DFT results

We ran r²SCAN ΔSCF on an O atom (bonded to 1 Ti at 1.98 Å and 2 Zr at 2.04 to 2.17 Å; 2.5 Å from the defect's centre; 1.9 Å into the monoclinic ZrO2(010) from the electrode's outer plane) at an O vacancy (2.0 Å into the monoclinic ZrO2(010) from the electrode's outer plane) in a stack of metal-insulator-metal stack of monoclinic (010) ZrO2 with (001) TiN electrodes and an additional oxygen dose of 5.5 × 10¹⁴ atoms/cm² (remark: atoms' shifts narrowly missed their lab check; one small model of the interface; includes a wider rearrangement of the stack; atoms move off their sites; the defect has rebonded away from its first site; the oxide's binding energies are probably too high) and found that its O 1s BE (vs. E_F, calibrated to one measured line) is 530.40 eV.